First-principles data

The (211) surface of Ga3Li4Si3O12Br sodalite (terminated by O over O, half a layer of Li, Li (out of LiO) and GaSiO and, on the other side, terminated by O (out of LiO) over half a layer of Li and O) was studied in DFT (r2SCAN), where its mean surface excess energy per unit area equals 1.19 J/m², its position of filled surface states above the valence band edge equals 1.38 eV, its unoccupied surface-state depth (Ec − Ess) equals 0.44 eV and its tensile surface stress averaged over both faces and all in-plane directions equals -0.2 N/m.